Computed values

compound  system  theory  remark  dipole potential step (upper vacuum relative to lower vacuum) [mV]
parallel bilayer of H-WTe2 on ZrS2 midway between AbC AbA and AbC BcB stacking  stacking sequence read from the bottom up, capital letters denote anions, lattice-matched by strain  rev-vdW-DF2  not checked against measurements; rough, as the gap is nearly or fully closed  607.1